DFT results

Compound & Symmetry & Theory & Mean electron mass [electron masses] \\
\hline
zircon-type VLuO₄ & - & DFT-LDA & 1.01 \\
MgGeN2 & I-42d & GLLB-SC & 0.27 \\
half-Heusler SnPdTi & - & DFT-LDA & 0.87 \\
RhNaRb₂F₆ & Fm3̄m, #225 & DFT (PBEsol) & 1.84 \\